{"compound": "trigonal FeCo3(10-10)", "space_group": "P-3m1, No. 164", "system": "d_slab = 4.2 Å", "method": "HSE06", "vacuum work function [eV]": 4.5}
{"compound": "tetragonal PrRuGe(100)", "space_group": "P4/nmm, No. 129", "system": "d_slab = 4.2 Å", "method": "PBEsol", "vacuum work function [eV]": 3.6}
{"compound": "TaPt5", "system": "(110) film, about 14 Å thick ({311} on the underlying cubic axes)", "method": "r2SCAN", "vacuum work function [eV]": 5.3}
{"compound": "orthorhombic La2AlSi(010)", "space_group": "Pmc2_1, No. 26", "system": "d_slab = 18.2 Å", "method": "PBEsol", "vacuum work function [eV]": 3.4}